First-principles data

CaAg4Sn12 [Im-3]; DFT-r2SCAN; ħω_p: 3.03 eV; square root of the mean-square Fermi velocity: 4.81 ×10⁵ m/s; product of resistivity and mean free path: 28.1 ×10⁻¹⁶ Ω m²
RbLiTcCl₆ [No. 163]; r2SCAN+rVV10; highest spin moment in any atom-centred sphere: 2.06 Bohr magnetons
gamma-CaP₂O₆; DFT-HSE06; calculated smallest direct band-gap energy Eg,dir: 7.78 eV; calculated fundamental gap including spin–orbit effects: 7.66 eV
SrAu₂Sb₂ [No. 129]; r2SCAN+rVV10; DOS at the Fermi level: 0.33 per eV per atom
LiSr₂IO₆ [No. 225]; DFT-r2SCAN; energy offset between the first and second valence bands: 0.00 eV
Ru₄Al₃Si [No. 123]; DFT-r2SCAN; K0: 236 GPa
SrRuZn₃ [No. 12]; DFT-r2SCAN; orbital-resolved DOS at EF for Sr 4d (eV⁻¹ per Sr atom): 0.23; orbital-resolved DOS at EF for Ru 4d (eV⁻¹ per Ru atom): 0.35; orbital-resolved DOS at EF for Zn 3d (eV⁻¹ per Zn atom): 0.006
Ba₃WO₆ [No. 12]; DFT-r2SCAN; K0: 101 GPa
Sr₂Ni₄Ga₃Sn [No. 115]; DFT-r2SCAN; Im ε_inter at ħω = 3 eV: 7.6; Im ε_inter at ħω = 5 eV: 5.2
EuB₆ [No. 221]; DFT-r2SCAN; shortest B–B distance: 1.67 angstrom; shortest Eu–B distance: 3.05 angstrom
Rb₅Sb₂Br₂ [No. 64], 121Sb Mössbauer parameters; r2SCAN+rVV10; Sb Mössbauer isomer shift with respect to InSb: 0.07 mm/s; signed quadrupole coupling constant (QCC) of Sb: 12.83 mm/s; electric field gradient Vzz at Sb: -29.3 ×10²¹ V/m²; asymmetry parameter η of the Sb EFG tensor: 0.92
Mo5P4 [I4/m]; DFT-r2SCAN; shortest Mo–P distance: 2.40 angstrom
Ti6MnFe [I4/mmm]; DFT-r2SCAN; ⟨V_Bader⟩(Ti): 14.1 Å3; ⟨V_Bader⟩(Mn): 17.9 Å3; ⟨V_Bader⟩(Fe): 18.7 Å3
Cs3Pu2ZrSe6 [C2/m]; r2SCAN+rVV10; density of states at the Fermi energy including spin-orbit interaction: 0.48 per eV per atom
MnZr₆Cl₁₅ [No. 229]; r2SCAN+rVV10; μ0M: 0.044 T; P(EF): -100 %
HfNF [No. 166]; DFT-r2SCAN; calculated SOC-corrected minimum direct gap: 2.84 eV
TiTeS [No. 156]; DFT-HSE06; calculated fundamental gap including spin–orbit effects: 0.00 eV
NiCo2MnTe6 [R3]; DFT-r2SCAN; μ0M: 0.28 T; P(EF): 43 %
InTaF₆ [No. 166]; DFT-r2SCAN; fluorine 2p occupation number per atom: 5.5; mean energy of the filled fluorine 2p states measured from the valence band edge: -4.17 eV
AgMnO3 [P4/mbm]; DFT-HSE06; largest absolute integrated magnetization in any Mn atomic sphere: 2.52 Bohr magnetons; largest absolute integrated magnetization in any Ag atomic sphere: 0.44 Bohr magnetons
RbHgPdCl5 [C2/c]; r2SCAN+rVV10; chlorine 3p occupation number per atom: 5.5; mean energy of the filled chlorine 3p states measured from the valence band edge: -2.51 eV
ScCu2P2 [P-3m1]; DFT-r2SCAN; Im ε_inter at ħω = 3 eV: 12; Im ε_inter at ħω = 5 eV: 6.3
CrMn [Pm-3m]; DFT-r2SCAN; ⟨μ_spin(Cr)⟩ including induced moments: 3.04 Bohr magnetons; ⟨μ_spin(Mn)⟩ including induced moments: 3.76 Bohr magnetons
RbOsNbO₆ [No. 8]; DFT-r2SCAN; calculated energy gap: 0.18 eV